Relaxed structures from a DFT study of CH3CH(CH2)O adsorbed on Si/Ti-terminated Ti5Si3(0001)

They can include metastable forms and reference structures, such as a clean host or a free molecule. Learned potentials proposed many of the starting structures, and made any amorphous part.

A slab (C3H6OSi36Ti54, net moment 0.1 μB), relaxed in rev-vdW-DF2 with the first 48 atoms held:
100
Lattice="12.894 0 0 -6.447 11.1665 0 0 0 25" pbc="T T F"
Si 6.447 0.807 6
Si 2.525 1.458 6
Si 10.369 1.458 6
Ti 0 1.858 6
Ti 4.838 2.793 6
Ti 8.056 2.793 6
Si 0 4.529 6
Si 3.922 5.18 6
Si 8.972 5.18 6
Ti 6.447 5.58 6
Ti -1.609 6.515 6
Ti 1.609 6.515 6
Si 6.447 8.251 6
Si -2.525 8.902 6
Si 2.525 8.902 6
Ti 0 9.303 6
Ti -4.838 10.237 6
Ti 4.838 10.237 6
Ti 4.298 0 7.276
Ti 8.596 0 7.276
Ti -2.149 3.722 7.276
Ti 2.149 3.722 7.276
Ti -4.298 7.444 7.276
Ti 4.298 7.444 7.276
Ti 1.609 0.929 8.552
Ti 11.285 0.929 8.552
Ti 6.447 1.864 8.552
Si 3.922 2.264 8.552
Si 8.972 2.264 8.552
Si 0 2.915 8.552
Ti 4.838 4.651 8.552
Ti 8.056 4.651 8.552
Ti 0 5.586 8.552
Si -2.525 5.987 8.552
Si 2.525 5.987 8.552
Si 6.447 6.637 8.552
Ti -1.609 8.373 8.552
Ti 1.609 8.373 8.552
Ti 6.447 9.308 8.552
Si -3.922 9.709 8.552
Si 3.922 9.709 8.552
Si 0 10.36 8.552
Ti 4.298 0 9.829
Ti 8.596 0 9.829
Ti -2.149 3.722 9.829
Ti 2.149 3.722 9.829
Ti -4.298 7.444 9.829
Ti 4.298 7.444 9.829
Ti 4.87 2.808 11.047
Ti 6.447 5.54 11.029
Si 2.565 1.478 11.122
Si 10.33 1.478 11.12
Ti 0.001 1.827 11.085
Ti 8.025 2.807 11.051
Si 0 4.5 11.076
Si 3.887 5.197 11.118
Si 9.007 5.197 11.119
Ti -1.576 6.525 11.083
Ti 1.575 6.526 11.083
Si 6.447 8.192 11.145
Si -2.541 8.905 11.058
Si 2.54 8.906 11.059
Ti 0 9.256 11.053
Ti -4.862 10.245 11.089
Ti 4.862 10.245 11.09
Si 6.447 0.763 11.213
Ti -2.096 3.746 12.532
Ti 2.095 3.747 12.532
Ti -4.221 7.48 12.534
Ti 4.221 7.48 12.535
Ti -2.181 11.079 12.524
Ti 2.182 11.081 12.524
Ti 1.578 0.903 13.475
Ti 11.313 0.905 13.479
Si 3.866 2.213 13.507
Si 9.027 2.215 13.518
Ti 4.954 4.568 13.468
Ti 7.94 4.57 13.473
Ti 0 5.55 13.477
Si 6.447 6.755 13.454
Ti -1.617 8.366 13.453
Ti 1.62 8.367 13.455
Ti 6.447 9.355 13.486
Si 0 10.311 13.586
Ti 6.446 1.966 13.727
Si 0 2.865 13.725
Si -2.496 5.991 13.688
Si 2.497 5.991 13.688
Si -3.962 9.722 13.76
Si 3.963 9.723 13.76
O 6.446 3.818 14.396
H 7.406 0.452 16.092
H 5.554 0.289 16.252
C 6.44 0.929 16.268
H 4.994 3.881 16.602
C 6.36 2.218 16.657
H 7.285 2.802 16.718
H 4.218 2.294 16.904
C 5.112 2.904 17.096
H 5.17 3.11 18.178

A slab (C3H6OSi36Ti54, net moment 2.8 μB), relaxed in rev-vdW-DF2 with the first 48 atoms held:
100
Lattice="12.894 0 0 -6.447 11.1665 0 0 0 25" pbc="T T F"
Si 6.447 0.807 6
Si 2.525 1.458 6
Si 10.369 1.458 6
Ti 0 1.858 6
Ti 4.838 2.793 6
Ti 8.056 2.793 6
Si 0 4.529 6
Si 3.922 5.18 6
Si 8.972 5.18 6
Ti 6.447 5.58 6
Ti -1.609 6.515 6
Ti 1.609 6.515 6
Si 6.447 8.251 6
Si -2.525 8.902 6
Si 2.525 8.902 6
Ti 0 9.303 6
Ti -4.838 10.237 6
Ti 4.838 10.237 6
Ti 4.298 0 7.276
Ti 8.596 0 7.276
Ti -2.149 3.722 7.276
Ti 2.149 3.722 7.276
Ti -4.298 7.444 7.276
Ti 4.298 7.444 7.276
Ti 1.609 0.929 8.552
Ti 11.285 0.929 8.552
Ti 6.447 1.864 8.552
Si 3.922 2.264 8.552
Si 8.972 2.264 8.552
Si 0 2.915 8.552
Ti 4.838 4.651 8.552
Ti 8.056 4.651 8.552
Ti 0 5.586 8.552
Si -2.525 5.987 8.552
Si 2.525 5.987 8.552
Si 6.447 6.637 8.552
Ti -1.609 8.373 8.552
Ti 1.609 8.373 8.552
Ti 6.447 9.308 8.552
Si -3.922 9.709 8.552
Si 3.922 9.709 8.552
Si 0 10.36 8.552
Ti 4.298 0 9.829
Ti 8.596 0 9.829
Ti -2.149 3.722 9.829
Ti 2.149 3.722 9.829
Ti -4.298 7.444 9.829
Ti 4.298 7.444 9.829
Ti 4.883 10.264 11.049
Si 6.444 0.782 11.075
Si 2.555 1.479 11.091
Si 10.326 1.481 11.127
Ti 4.864 2.813 11.084
Ti 8.019 2.812 11.074
Si 0.003 4.524 11.078
Si 3.885 5.193 11.09
Si 8.984 5.192 11.068
Ti 6.436 5.546 11.09
Ti -1.602 6.543 11.082
Ti 1.597 6.555 11.072
Si 6.45 8.215 11.111
Si -2.569 8.931 11.124
Si 2.579 8.94 11.129
Ti 0.004 9.271 11.086
Ti -4.875 10.26 11.05
Ti -0.008 1.847 11.162
Ti 4.337 0.039 12.529
Ti 8.547 0.041 12.532
Ti 2.14 3.716 12.545
Ti -2.17 3.778 12.504
Ti 4.325 7.402 12.534
Ti 8.587 7.383 12.534
Ti 1.586 0.841 13.418
Ti 0.004 5.648 13.421
Ti 11.297 0.906 13.509
Ti 6.441 1.877 13.457
Ti 4.814 4.662 13.47
Ti 8.076 4.67 13.466
Ti -1.57 8.363 13.472
Ti 1.583 8.362 13.478
Ti 6.468 9.391 13.482
Si -3.851 9.662 13.532
Si 3.856 9.681 13.51
Si 3.938 2.286 13.688
Si 8.953 2.299 13.651
Si -0.036 3.002 13.718
Si -2.481 6.018 13.723
Si 2.498 6.003 13.679
Si 6.45 6.611 13.706
Si -0.002 10.332 13.71
O 12.875 0.014 14.524
C -0.426 2.095 15.483
H 1.469 1.008 15.623
C 0.354 0.806 15.679
H 11.38 1.898 15.66
H -0.164 2.87 16.22
C 0.111 0.024 16.956
H -5.761 10.253 16.951
H 5.487 10.956 17.049
H 0.421 0.619 17.827

A slab (C3H6OSi36Ti54, net moment 1.2 μB), relaxed in rev-vdW-DF2 with the first 48 atoms held:
100
Lattice="12.894 0 0 -6.447 11.1665 0 0 0 25" pbc="T T F"
Si 6.447 0.807 6
Si 2.525 1.458 6
Si 10.369 1.458 6
Ti 0 1.858 6
Ti 4.838 2.793 6
Ti 8.056 2.793 6
Si 0 4.529 6
Si 3.922 5.18 6
Si 8.972 5.18 6
Ti 6.447 5.58 6
Ti -1.609 6.515 6
Ti 1.609 6.515 6
Si 6.447 8.251 6
Si -2.525 8.902 6
Si 2.525 8.902 6
Ti 0 9.303 6
Ti -4.838 10.237 6
Ti 4.838 10.237 6
Ti 4.298 0 7.276
Ti 8.596 0 7.276
Ti -2.149 3.722 7.276
Ti 2.149 3.722 7.276
Ti -4.298 7.444 7.276
Ti 4.298 7.444 7.276
Ti 1.609 0.929 8.552
Ti 11.285 0.929 8.552
Ti 6.447 1.864 8.552
Si 3.922 2.264 8.552
Si 8.972 2.264 8.552
Si 0 2.915 8.552
Ti 4.838 4.651 8.552
Ti 8.056 4.651 8.552
Ti 0 5.586 8.552
Si -2.525 5.987 8.552
Si 2.525 5.987 8.552
Si 6.447 6.637 8.552
Ti -1.609 8.373 8.552
Ti 1.609 8.373 8.552
Ti 6.447 9.308 8.552
Si -3.922 9.709 8.552
Si 3.922 9.709 8.552
Si 0 10.36 8.552
Ti 4.298 0 9.829
Ti 8.596 0 9.829
Ti -2.149 3.722 9.829
Ti 2.149 3.722 9.829
Ti -4.298 7.444 9.829
Ti 4.298 7.444 9.829
Ti -0.001 9.251 11.043
Si 6.445 0.746 11.132
Si 2.544 1.468 11.069
Si 10.351 1.464 11.067
Ti 0.001 1.814 11.059
Ti 4.864 2.805 11.088
Ti 8.025 2.786 11.084
Si 0.002 4.479 11.132
Si 3.872 5.202 11.117
Si 8.975 5.187 11.076
Ti 6.423 5.546 11.074
Ti 1.572 6.536 11.056
Si 6.457 8.208 11.097
Si -2.559 8.915 11.095
Si 2.556 8.92 11.122
Ti -4.868 10.248 11.08
Ti 4.874 10.243 11.089
Ti -1.6 6.51 11.169
Ti 4.235 0.029 12.527
Ti 8.663 0.026 12.533
Ti 2.153 3.664 12.528
Ti 10.698 3.691 12.497
Ti 4.322 7.475 12.535
Ti -4.272 7.426 12.562
Ti 1.591 0.922 13.448
Ti 8.025 4.632 13.433
Ti -1.559 8.424 13.436
Ti 11.269 0.932 13.46
Ti 6.438 1.906 13.476
Ti 4.857 4.638 13.474
Ti 0.02 5.638 13.499
Si 2.571 5.948 13.548
Ti 1.521 8.328 13.497
Ti 6.443 9.275 13.475
Si 0.007 10.457 13.489
Si -0.018 2.885 13.611
Si 3.949 2.283 13.723
Si 8.927 2.287 13.722
Si 6.451 6.601 13.677
Si -3.96 9.72 13.667
Si 3.94 9.716 13.698
Si -2.545 5.919 13.767
O -0.063 7.484 14.551
H -0.724 4.899 15.443
C -1.403 5.794 15.463
C -0.621 7.051 15.835
H -2.337 8.41 15.822
H -2.149 5.504 16.22
C -1.45 8.168 16.444
H 0.237 6.815 16.491
H -0.851 9.079 16.584
H -1.841 7.85 17.422

A slab (C3H6OSi36Ti54, net moment 1.5 μB), relaxed in rev-vdW-DF2 with the first 48 atoms held:
100
Lattice="12.894 0 0 -6.447 11.1665 0 0 0 25" pbc="T T F"
Si 6.447 0.807 6
Si 2.525 1.458 6
Si 10.369 1.458 6
Ti 0 1.858 6
Ti 4.838 2.793 6
Ti 8.056 2.793 6
Si 0 4.529 6
Si 3.922 5.18 6
Si 8.972 5.18 6
Ti 6.447 5.58 6
Ti -1.609 6.515 6
Ti 1.609 6.515 6
Si 6.447 8.251 6
Si -2.525 8.902 6
Si 2.525 8.902 6
Ti 0 9.303 6
Ti -4.838 10.237 6
Ti 4.838 10.237 6
Ti 4.298 0 7.276
Ti 8.596 0 7.276
Ti -2.149 3.722 7.276
Ti 2.149 3.722 7.276
Ti -4.298 7.444 7.276
Ti 4.298 7.444 7.276
Ti 1.609 0.929 8.552
Ti 11.285 0.929 8.552
Ti 6.447 1.864 8.552
Si 3.922 2.264 8.552
Si 8.972 2.264 8.552
Si 0 2.915 8.552
Ti 4.838 4.651 8.552
Ti 8.056 4.651 8.552
Ti 0 5.586 8.552
Si -2.525 5.987 8.552
Si 2.525 5.987 8.552
Si 6.447 6.637 8.552
Ti -1.609 8.373 8.552
Ti 1.609 8.373 8.552
Ti 6.447 9.308 8.552
Si -3.922 9.709 8.552
Si 3.922 9.709 8.552
Si 0 10.36 8.552
Ti 4.298 0 9.829
Ti 8.596 0 9.829
Ti -2.149 3.722 9.829
Ti 2.149 3.722 9.829
Ti -4.298 7.444 9.829
Ti 4.298 7.444 9.829
Ti -0.001 9.25 11.049
Si 6.442 0.741 11.13
Si 2.545 1.472 11.075
Si 10.339 1.483 11.09
Ti -0.004 1.826 11.084
Ti 4.867 2.805 11.086
Ti 8.016 2.784 11.072
Si -0.003 4.491 11.091
Si 3.875 5.204 11.124
Si 8.978 5.18 11.079
Ti 6.427 5.561 11.082
Ti 1.571 6.535 11.05
Si 6.442 8.234 11.068
Si -2.567 8.927 11.127
Si 2.558 8.918 11.111
Ti -4.873 10.26 11.074
Ti 4.863 10.264 11.09
Ti -1.604 6.528 11.161
Ti 4.238 0.022 12.532
Ti -2.149 3.733 12.545
Ti 2.135 3.668 12.528
Ti 8.537 7.435 12.504
Ti 4.346 7.482 12.534
Ti 2.2 11.164 12.534
Ti 8.004 4.616 13.421
Ti 0.066 5.649 13.418
Ti 1.596 0.928 13.457
Ti 11.263 0.944 13.47
Ti 6.444 1.892 13.479
Ti 4.867 4.622 13.472
Si 2.601 5.948 13.533
Ti 1.549 8.313 13.482
Ti -1.583 8.374 13.509
Ti 6.441 9.281 13.466
Si -0.009 10.43 13.509
Si 3.946 2.28 13.711
Si 8.944 2.28 13.679
Si -0.011 2.891 13.687
Si -2.618 5.975 13.718
Si 6.442 6.584 13.723
Si -3.962 9.709 13.65
Si 3.947 9.72 13.705
O -0.021 7.455 14.525
C -2.024 6.759 15.486
H -0.136 5.662 15.613
C -0.517 6.73 15.676
H -2.401 7.797 15.673
H -2.559 6.138 16.221
H 1.143 7.284 16.95
C 0.044 7.321 16.956
H -0.282 8.367 17.055
H -0.32 6.752 17.823
